Calculations on a vacancy of Al at the 180° domain wall on (21-30) in wurtzite AlN (an IDB* with a kink every 2½ cells, whose step moves those kinks, charge -3, one defect per 123 Å² of wall) with r2SCAN+rVV10 (remark: not checked against measurements; uncorrected for its images' field, which can attract the wall) yield a magnitude of the defect energy difference between the two domains of 0.000 eV.